{"compound": "LuScH2ClI3", "space_group": "P3m1, no. 156", "method": "DFT-LDA", "remark": "doubtful: it includes the strain energy of another functional's geometry", "ΔEf [eV atom⁻¹]": -1.50}
{"compound": "Ga3Se2S", "space_group": "P3m1, no. 156", "method": "DFT-LDA", "ΔEf [eV atom⁻¹]": -0.60}
{"compound": "Cu2GeTe3", "space_group": "Cc, no. 9", "method": "MS1", "remark": "doubtful: it includes the strain energy of another functional's geometry", "ΔEf [eV atom⁻¹]": -0.09, "expt.": "Cu2GeTe3 (phase not stated): formation enthalpy -92 kJ/mol (298 K, EMF)"}
{"compound": "MnFe3Ga4", "space_group": "P4/mmm, no. 123", "method": "GGA-PBEsol", "ΔEf [eV atom⁻¹]": -0.13}